First-principles data

PBEsol predicts that the band of the skeletal bend at CH bonded to two C and Ru (mixed with the antisymmetric Ru-C stretch of CH bonded to two C and Ru; 2 modes per cell) at the reacting site after the step Si-H* + RuCp2 → Si-Ru(C5H5)* + CpH on H–Si(100)(2×1) with one Si–H bond per dimer atom (1.2 nm² cell) (remark: not checked against measurements; the product may have lower forms; rough, from few k-points) has an infrared intensity (per cell, summed over both in-plane directions) of 220 km/mol.
rev-vdW-DF2 predicts that the band of the Si-N stretch of NH2 bonded to Si (mixed with the motion of the slab's own bonds; one mode per cell) at the reacting site before the step N-H* + SiH2I2 → N-SiH2I* + HI on β-Si3N4(0001) covered with NH2 (6.0 nm⁻²) and NH (6.0 nm⁻²) (1.5 nm² cell) has a mean length of the stretching bonds of 1.741 Å.
r2SCAN+rVV10 predicts that tetragonal (P42/nmc) HfO2 with Zr on 25% of the cation sites (stress-free, one quasi-random Hf24Zr8O64 cell) has a density of 9.461 g/cm³ and an effective polar phonon frequency of 162 cm-1.
HSE06 predicts that O-site As (As_{O}) in monoclinic hafnium dioxide [No. 14] (charge 0, spin 1/2, on the O site with 3 Hf at a mean 2.08 Å, about C1 symmetry, nucleus: O with 4 Hf at 2.13 to 2.33 Å, 2.98 Å from the atom with the most spin) (remark: this charge is never the stable one) has an isotropic ¹⁷O hyperfine coupling a of -15.9 MHz, an axial ¹⁷O hyperfine coupling b (A∥ = a + 2b) of -3.45 MHz, a quadrupole coupling eQVzz/h of ¹⁷O of -1.06 MHz, a field-gradient asymmetry η of 0.33, a net spin on the atom (in its Voronoi cell) of 0.028 electrons and a net s spin on the atom (in its PAW sphere) of 0.002 electrons.
ωB97M-V//r2SCAN+rVV10 gives benzotriazole adsorbed on bare Ge(100), with buckled dimers (p(2×2)) (coverage 0.78 per nm², intact) (remark: the same calculation in r2SCAN+rVV10 missed its lab check) an adsorption energy (negative if bound) of -1.53 eV.
HSE06-D3//r2SCAN+rVV10 gives SiMe3F adsorbed on hydroxylated anatase TiO2(001), with 4.7 terminal OH per nm² (coverage 0.78 per nm², intact) (remark: not checked against measurements; the real surface's reconstruction is left out) an adsorption energy (negative if bound) of -0.72 eV.
r2SCAN gives an In atom (with a share of the trapped electrons; neighbours O at 2.10, 2.12, 2.13 and 2.42 Å; nearest metal In at 2.67 Å; 2.7 Å from the defect) at interstitial H (charge -1; as a hydroxyl; nearest metals Zn at 2.5 Å, Ga at 2.6 Å, Zn at 2.6 Å, Zn at 2.6 Å and In at 2.7 Å) in amorphous In-Ga-Zn-O (In:Ga:Zn = 3:1:2) (remark: such values missed their lab check, which had only other elements; a learned potential made the glass; it may ionize in a larger cell; metals trap two of the electrons, and in HSE06 such forms are almost never as stable as charge +1; includes a lasting rearrangement of the glass) a quadrupole coupling C_Q of ¹¹⁵In of 288 MHz and a field-gradient asymmetry η of 0.74.
ωB97X-D3(BJ) predicts that gaseous MoBr(CO)4 (name: bromotetracarbonylmolybdenum) has a largest C-Mo-C angle of 180 degrees.
rev-vdW-DF2 gives MoOI* → MoO* + I* on the Si-terminated (10-11) surface of hexagonal MoSi2 (remark: this method puts whole depositions too far uphill; the surface itself rearranges) a reaction energy (each species adsorbed separately) of 0.31 eV.
r2SCAN-D4//ωB97X-D3(BJ) predicts that the gas-phase dissociative ionization e⁻ + In(CH2SiMe3)Cl2 → InCl2⁺ + CH2SiMe3 + 2 e⁻ (remark: not checked against measurements) has a thermochemical threshold energy at 0 K of 10.74 eV.
HSE06 predicts that F_O in amorphous In-Zn oxide (In:Zn = 1:3) (at an O site originally bonded to Zn at 1.93 Å, Zn at 1.96 Å, In at 2.17 Å, Zn at 2.19 Å, Fermi level at the conduction band minimum, against ½F2 and ½O2) (remark: a learned potential made the glass; not checked against measurements; one site in one model) has a formation energy (charge +1) of -1.25 eV and a formation energy (charge -1) of 0.62 eV.
RPBE//r2SCAN+rVV10 predicts that the etch step (*Ge)(*GeH)(*Si)Si(OH) + HCl(g) → (*Ge)(*GeH)SiCl(OH) + *SiH (HCl breaking the Si-Si back bond) on Si0.5Ge0.5(100), with OH on each dimer's Si and H on its Ge, on alternate sides of the row (at the Si that starts bonded to O at 1.66, Si at 2.36, Ge at 2.40 and Ge at 2.47 Å, whose 2.36 Å bond breaks, 1.22 nm² cell) (remark: not checked against measurements; one random arrangement of the alloy) has an adsorption energy before reaction (negative if bound) of -0.15 eV and a reaction energy (from the separated reactants to the product) of -0.05 eV.
PBEsol ΔSCF on r2SCAN+rVV10 geometries predicts that a C atom (bonded to 3 H and C) of intact adsorbed EtOH on clean Cu(100) (coverage 0.99 per nm²) (remark: not checked against measurements; the hole is probably overscreened in this small cell) has a core-level C 1s binding-energy shift (relative to C bonded to 3 H and C in gaseous EtOH, after adding the adsorbate-free surface's work function) of -1.17 eV.
DLPNO-CCSD(T)/CBS//B3LYP-D4 plus ωB97M-V/SMD solvation gives the aqueous cleavage of the Si-C bond of Si(OH)3-CH3 (a cluster model of a low-k organosilicate) by OH⁻ (3 further explicit waters, etchant at 1 mol/L, associative path) (remark: this method missed its lab check; the change with temperature is unreliable) a log10 of the Eyring rate per bond in s⁻¹ (80 °C, 1 mol/L of etchant) of -7.2.
LAK on r2SCAN geometries gives a Ga atom (bonded to 4 O; 3.89 Å from the defect) at interstitial H (charge +1; as a hydroxyl; nearest metals Zn at 2.5 Å, Ga at 2.7 Å, In at 2.8 Å, Zn at 2.9 Å and Zn at 3.0 Å) in low-density a-InGaZnO4 (ρ = 5.53 g/cm³) (remark: such values missed their lab check; a learned potential made the glass) a quadrupole coupling C_Q of ⁷¹Ga of -18.4 MHz.
transition-state theory on rev-vdW-DF2//r2SCAN+rVV10 gives tetrakis(dimethylamido)hafnium adsorbed on a full inhibitor layer of HCOOH (bound by HCOOH → CHO2* + ½ H2; 7.4 per nm²), less one molecule per cell, on clean W(110) (1.48 nm² cell, gas at 10 Pa) (remark: not checked against measurements; a better pose may have been missed; with estimated vibrations) a log10 of the equilibrium fractional coverage by the intact molecule, ignoring reactions (250 °C) of -9.0.
HSE06 on r2SCAN geometries gives an extra Sb atom in amorphous SiO2 (charge 0, mean over cells' lowest sites) (remark: not checked against measurements; a learned potential made the glass) a solution energy (against a free Sb atom) of 0.20 eV.
rev-vdW-DF2 predicts that CH2NC adsorbed on Si-terminated NiSi2(111) (remark: this method missed its lab check) has a formation energy (against CH4(g), NH3(g) and H2(g)) of 3.64 eV.
scalar-relativistic ωB97M-V gives the neon–aluminum neutral-atom pair in isolation (lowest electronic state found, relative to the separate atoms) (remark: not checked against measurements) an interaction energy (0.9 Å apart) of 52.13 eV, an interaction energy (1 Å apart) of 31.13 eV, an interaction energy (1.1 Å apart) of 18.96 eV, an interaction energy (1.2 Å apart) of 11.84 eV, an interaction energy (1.3 Å apart) of 7.621 eV and an interaction energy (1.4 Å apart) of 5.072 eV.
rev-vdW-DF2 predicts that atomic sulfur on Al(111) (2.0 S atoms/nm², most stable site) (remark: this method missed its lab check on pure metals) has an adsorption energy (S taken from gaseous H2S minus H2, negative if exothermic) of -1.87 eV.
HSE06 on r2SCAN geometries gives a Ga atom (neighbours O at 1.85, 1.85 and 1.87 Å; nearest metal Zn at 3.07 Å; 1.76 Å from the defect) with the most spin in its sphere at an O vacancy (charge +1; the missing O was bonded to 1 Ga and 2 Zn; nearest metals Ga at 1.8 Å, Zn at 2.0 Å, Zn at 2.3 Å, Zn at 3.1 Å and Zn at 3.1 Å) in amorphous In-Ga-Zn-O (In:Ga:Zn = 1:1:4) (remark: not checked against measurements; a learned potential made the glass; this method's Ga and In couplings were 30 to 70% too small in two measured radicals; the isotropic part lacks core polarization; this form is never the stable one in HSE06) an isotropic ⁶⁹Ga hyperfine coupling of 2033 MHz, a principal ⁶⁹Ga hyperfine value (smallest in size) of 1960 MHz, a principal ⁶⁹Ga hyperfine value (middle in size) of 1962 MHz and a principal ⁶⁹Ga hyperfine value (largest in size) of 2176 MHz.
r2SCAN+SOC gives SrPd3O4 [No. 223] (r2SCAN structure) (remark: it has a gap, or nearly one, in some functional, so may be no metal) a product ρλ of resistivity and mean free path (constant mean free path) of 138 ×10⁻¹⁶ Ω m².
DD-PBE0 on HSE06 geometries gives interstitial N (N_{i}) in β-silicon carbide (3C polytype, charge +2, spin 1/2, about C2v symmetry, nucleus: C with 4 Si at 1.83 to 1.90 Å, 2.72 Å from the atom with the most spin, mean of 4 alike) an isotropic ¹³C hyperfine coupling a of 7.52 MHz, an axial ¹³C hyperfine coupling b (A∥ = a + 2b) of 2.27 MHz and a net spin on the atom (in its Voronoi cell) of 0.018 electrons.
RPBE//rev-vdW-DF2 gives nickel monosilicide(201) [No. 62] (outer planes as cut: Ni/Si/Si/Ni at depths of 0.0/0.4/0.6/1.0 Å, axes: 5.2 × 3.4 × 5.6 Å) (remark: not checked against measurements) a work function of 4.6 eV. As measured, NiSi (Pnma) has a work function of 4.84 eV.